Task: estimate the PBEsol on rescaled r²SCAN geometries (VASP) result for Sb on C's site at the intrinsic stacking fault on (111) in C (Fd-3m) (charge +1, relative to its site in the bulk) (remark: not checked against measurements).
Answer: E_seg (hexagonal stacking, 0.3 Å from the fault midplane) -0.756 eV and E_seg (hexagonal stacking, 1.8 Å from the fault midplane) -0.381 eV

Q: What does rev-vdW-DF2 give for the adsorbate reaction HI* + Br* ⟶ HBr* + I* on the (110) surface of molybdenum?
A: The stretched I-H bond length in the TS geometry (bond breaking) is 1.95 Å, the H–Br distance in the transition state, forming bond is 1.79 Å, the ν_imag of the transition state (magnitude, slab frozen) is 140 1/cm, the Bader charge on the adsorbate in the transition state (net) is -0.56 e and the ZPVE correction to the forward barrier height is -0.06 eV.

Q: What does transition-state theory on optB88-vdW//r²SCAN+rVV10 give for the reaction HfCp(NMe2)3 → C11H22HfN3* + H* (by C-H scission; HfCp(NMe2)3 = (cyclopentadienyl)tris(dimethylamido)hafnium) at a full inhibitor layer of trichloro(propyl)silane (bound by Si(nPr)Cl3 → SiC3H7* + 3 Cl*; 1.3 per nm²), less one molecule per cell, on clean W(110) surface (1.48 nm² cell, gas at 10 Pa) (remark: not checked against measurements; an unconfirmed saddle; the inhibitors move aside, over an unknown barrier; with estimated vibrations)?
A: The log10(net TOF / s⁻¹) at 150 °C, without competing reactions is 4.1, the log10(net TOF / s⁻¹) at 250 °C, without competing reactions is 4.1 and the log10(net TOF / s⁻¹) at 350 °C, without competing reactions is 4.0.

Q: What does optB88-vdW//rev-vdW-DF2 give for CH3CH2C(O)CHCHCHCH* on Ir(111) (remark: the same calculation in rev-vdW-DF2 missed its lab check)?
A: The formation energy relative to CH4(g), H2O(g) and H2(g) is 5.40 eV.

Q: What does r²SCAN (VASP) give for one B atom replacing one Si atom at the (5,3)-type triple Shockley SF on (0001) in hexagonal SiC (P63mc) (4H polytype, Zhdanov numbers counted towards the Si face, charge -1)?
A: The net atomic charge of B from Bader analysis, site nearest the fault plane is 1.8 e, the minimum B–C separation for the site nearest the fault plane is 1.765 Å, the B off-site displacement (site nearest the fault plane) is 0.00 Å, the Bader charge on B in the bulk-like region far from the fault is 1.8 e, the smallest boron–carbon separation well away from the fault is 1.766 Å and the B off-site displacement (far from the fault plane) is 0.00 Å.

Q: What does r²SCAN give for an O atom (bonded to 1 In, 1 Ga and 2 Zn; 3.74 Å from the defect) at an O vacancy (charge +2; the missing O was bonded to 2 In and 2 Zn; nearest metals In at 2.4 Å, Zn at 2.4 Å, Zn at 2.5 Å, In at 2.7 Å and Ga at 3.4 Å) in low-density non-crystalline InGaZnO4 (mass density 5.24 g/cm³) (remark: not checked against measurements; a learned potential made the glass; without the cell's charged background, about 0.2 eV higher per unit of positive charge; with the core hole its sign may differ)?
A: The initial-state contribution to the O 1s binding energy shift from the average over O atoms in the defect-free film is 0.18 eV and the change in the atom's initial-state O 1s binding energy on introducing the defect is 0.33 eV.

Q: What does HISS give for oxygen vacancy in amorphous indium–gallium–zinc oxide (In:Ga:Zn atomic ratio 3:1:2) (168-atom sample no. 4, Fermi level at the conduction band minimum, against ½O2) (remark: a learned potential made the glass; not checked against measurements; corrected for the glass's own relaxation)?
A: The E_f + E_m (lowest formation energy, long-range migration barrier), q = +2 is 4.04 eV.

Task: estimate the r²SCAN on r²SCAN+rVV10 geometries result for one Kr atom in organosilicate glass (SiCOH) with 25% of its bridges as Si-CH2-Si (Si32C16O48H32 model) (at one cell's bottleneck, in a ring of 12 Si, 3 C and 9 O atoms, centred 1.58 Å from the nearest atom of the undisturbed glass, closest contact Kr to H 2.45 Å) (remark: not checked against measurements; the glass is a bond-switching model).
Answer: E_TS − E_gas for permeation (TS: highest point of the easiest path through the glass, gas: free-gas reference state) 0.75 eV and diffusion activation energy E_D (maximum along the most favourable pathway through the glass, measured from the most stable site) 0.85 eV